Sr₄Sn₂Se₉ (strontium tin selenide) (Pbam) / r2SCAN+rVV10 / modulus of elasticity in shear: 24 GPa / Young's modulus E: 59 GPa
Cd₂Si₂AsP₃ (C2) / an optimally tuned hybrid with spin-orbit coupling / calculated band-gap energy: 1.96 eV
ZnInAsSe (R3m) / HSE06 with spin-orbit coupling / HSE06 direct–fundamental gap difference including SOC: 0.00 eV / HSE06 energy gap without minus with spin-orbit interaction: 0.14 eV
Ta-Nb-Pd compound Ta₂NbPd₃ (Pmma), (0 0 1) facet / r²SCAN / surface energy per unit area: 2.35 J m⁻²
CdGa₄Sb₄Se (R3m), neutral selenium-site vacancy, Se-rich / r2SCAN+rVV10 / energy of formation: 2.93 eV
Zr₃AlN (zirconium aluminum nitride) (Cmcm), neutral nitrogen-site vacancy, N-rich / r²SCAN / energy of formation: 4.86 eV
Ca2ZnSi2O7 (P-421m), compare: mixture / LDA / calculated Eg (LDA): 4.15 eV
Be2TeSe (I-42d) / r2SCAN+rVV10 / elongation of the equilibrium crystal shape: 1 / degree of flatness of the equilibrium particle shape: 1 / Wulff area fraction of the main facet family: 67 % / mean specific surface energy of the Wulff polyhedron: 0.62 J m⁻² / 5 nm particle formation energy: -0.574 eV/atom / sphericity Ψ of the equilibrium particle shape: 0.905
Sr5Ti2N6 (P-1), neutral N vacancy / r²SCAN / M_tot(with vacancy) − M_tot(pristine): 1 μB
GdTeI (Pmmn) / r2SCAN+rVV10 / maximum local magnetic moment: 7.02 μB / volume magnetization μ0M: 0.00 T / energy of the lowest non-ferromagnetic order relative to the ferromagnetic state: -4 meV per magnetic atom
Ni8Si2As (C2/m) / r2SCAN+rVV10 / calculated band-gap energy: 0.00 eV
Cu-Au compound Cu₄Au₅ (I4/mmm) / r²SCAN / bulk modulus: 156 GPa
CuHgInTe3 (Cm) / r2SCAN+rVV10 / elongation of the equilibrium crystal shape: 1.11 / degree of flatness of the equilibrium particle shape: 1.03 / Wulff area fraction of the main facet family: 24 % / mean specific surface energy of the Wulff polyhedron: 0.415 J m⁻² / 5 nm particle formation energy: -0.167 eV/atom / sphericity Ψ of the equilibrium particle shape: 0.93
Cu2HgSnSe2S2 (C2) / HSE06+D3 / volume: 22.1 Å³ per atom
ScTi₄N₅ (scandium titanium nitride) (Immm) / r²SCAN / net magnetic moment μ: 0.00 μB/atom
samarium niobate (SmNbO₄) (C2/c) / DD-r2SCANH (remark: 4f levels left out) / DD-r²SCANH direct–fundamental gap difference Eg,dir − Eg: 0.16 eV